DFT results

r²SCAN+rVV10 gives triclinic KCuHg2Br6 (space group P1) a shortest Cu–Br bond length of 2.33 angstrom, a shortest Hg–Br bond length of 2.48 angstrom and a shortest K–Br bond length of 3.17 angstrom.
r²SCAN+rVV10 gives monoclinic Na3Y2AcTe6 (space group C2/m) a cell volume per atom of 33 Å³ per atom.